{"compound": "pristine (100) surface of TiN", "system": "reaction AlHMe2 → C2H6Al* + H* (by C-H scission, on the surface's metal atoms; AlHMe2 = hydridodimethylaluminium) at a full inhibitor layer of butanethiol (bound by BuSH → C4H9S* + ½ H2; 5.6 per nm²), 1.78 nm² cell, gas at 10 Pa", "method": "transition-state theory on r2SCAN+rVV10", "remark": "not checked against measurements; an unconfirmed saddle; assumes that the H is carried off; its electronic state is in doubt; other bonds change too; the inhibitors move aside, over an unknown barrier; the reference layer relaxed to a lower form; with estimated vibrations", "lg(r_net / s⁻¹) per site, competing pathways excluded, T = 150 °C": -21.7, "lg(r_net / s⁻¹) per site, competing pathways excluded, T = 250 °C": -18.0, "lg(r_net / s⁻¹) per site, competing pathways excluded, T = 350 °C": -15.5}
{"compound": "non-crystalline HfO₂ with 6.7 surface OH groups per square nanometer", "system": "reaction O-H* + HfCpCl3 → O-HfCl3* + CpH (HfCpCl3 = trichloro(cyclopentadienyl)hafnium) at a full inhibitor layer of aniline (bound by aniline + OH* → C6H6N* + H2O; 4.2 per nm²), 1.19 nm² cell, gas at 10 Pa", "method": "transition-state theory on optB88-vdW//r2SCAN+rVV10", "remark": "not checked against measurements; a surface atom is drawn up, over an unknown barrier; from a constrained structure, not a true saddle; one patch of a glass that a learned potential made; the final products' energy is unknown; the inhibitors move aside, over an unknown barrier; with estimated vibrations", "lg(r_net / s⁻¹) per site, competing pathways excluded, T = 150 °C": -36.0, "lg(r_net / s⁻¹) per site, competing pathways excluded, T = 250 °C": -29.5, "lg(r_net / s⁻¹) per site, competing pathways excluded, T = 350 °C": -25.1}
{"compound": "clean (110) surface of tungsten", "system": "reaction C2H5S* → C2H4 + SH* at a full inhibitor layer of diethyl disulfide (bound by Et2S2 → 2 C2H5S*; 2.7 per nm²), 1.48 nm² cell", "method": "transition-state theory on rev-vdW-DF2//r2SCAN+rVV10", "remark": "r2SCAN+rVV10 missed its lab check on layers' densities and losses; the loss may only thin the layer; the product isn't quite the equation's; with estimated vibrations", "lg(r_net / s⁻¹) per site, competing pathways excluded, T = 150 °C": -10.8, "lg(r_net / s⁻¹) per site, competing pathways excluded, T = 250 °C": -6.3, "lg(r_net / s⁻¹) per site, competing pathways excluded, T = 350 °C": -3.2, "lg(r_net / s⁻¹) per site, competing pathways excluded, T = 450 °C": -1.0}
{"compound": "clean (111) surface of copper", "system": "reaction Hf(OiPr)4 → C12H27HfO4* + H* (by C-H scission; Hf(OiPr)4 = tetraisopropoxohafnium), 1.48 nm² cell, gas at 10 Pa", "method": "transition-state theory on rev-vdW-DF2//r2SCAN+rVV10", "remark": "this method missed its lab check on sticking probabilities; assumes that the H is carried off", "lg(r_net / s⁻¹) per site, competing pathways excluded, T = 150 °C": 2.3, "lg(r_net / s⁻¹) per site, competing pathways excluded, T = 250 °C": 1.7, "lg(r_net / s⁻¹) per site, competing pathways excluded, T = 350 °C": 0.9, "lg(r_net / s⁻¹) per site, competing pathways excluded, T = 450 °C": 0.3}
{"compound": "bare Mo(110)", "system": "reaction [C6H17N2Si]* + Mo(PhEt)2 → [C6H17N2Si]Mo(PhEt)* + PhEt (Mo(PhEt)2 = bis(ethylbenzene)molybdenum) at a full inhibitor layer of bis(dimethylamino)dimethylsilane (bound by SiMe2(NMe2)2 → SiC6H17N2* + ½ H2; 2.0 per nm²), 1.54 nm² cell, gas at 10 Pa", "method": "transition-state theory on rev-vdW-DF2//r2SCAN+rVV10", "remark": "not checked against measurements; a structure isn't fully relaxed; an unconfirmed saddle; with estimated vibrations", "lg(r_net / s⁻¹) per site, competing pathways excluded, T = 150 °C": -24.5, "lg(r_net / s⁻¹) per site, competing pathways excluded, T = 250 °C": -19.0, "lg(r_net / s⁻¹) per site, competing pathways excluded, T = 350 °C": -15.5}
{"compound": "amorphous SiO2 with 4.1 OH per nm²", "system": "reaction O-[C3H9Si]* + Al(iBu)3 → O-Al(iBu)2* + [C3H9Si]iBu (Al(iBu)3 = triisobutylaluminium) at a full inhibitor layer of (dimethylamino)trimethylsilane (bound by SiMe3(NMe2) + H* → SiC3H9* + C2H7N; 2.8 per nm²), 1.45 nm² cell, gas at 10 Pa", "method": "transition-state theory on rev-vdW-DF2//r2SCAN+rVV10", "remark": "not checked against measurements; from a constrained structure, not a true saddle; one patch of a glass that a learned potential made; the slab has a lower form; with estimated vibrations", "lg(r_net / s⁻¹) per site, competing pathways excluded, T = 150 °C": -24.6, "lg(r_net / s⁻¹) per site, competing pathways excluded, T = 250 °C": -20.7, "lg(r_net / s⁻¹) per site, competing pathways excluded, T = 350 °C": -17.9}
{"compound": "clean (0001) surface of ruthenium", "system": "reaction Ru(acac)3 → Ru(acac)2* + acac* (Ru(acac)3 = tris(acetylacetonato)ruthenium) at a full inhibitor layer of (dimethylamino)trimethylsilane (bound by SiMe3(NMe2) → SiC5H14N* + ½ H2; 1.9 per nm²), 1.57 nm² cell, gas at 10 Pa", "method": "transition-state theory on r2SCAN+rVV10", "remark": "not checked against measurements; from a constrained structure, not a true saddle; the final products' energy is unknown; the inhibitors move aside, over an unknown barrier; with estimated vibrations", "lg(r_net / s⁻¹) per site, competing pathways excluded, T = 150 °C": -39.1, "lg(r_net / s⁻¹) per site, competing pathways excluded, T = 250 °C": -33.0, "lg(r_net / s⁻¹) per site, competing pathways excluded, T = 350 °C": -28.8}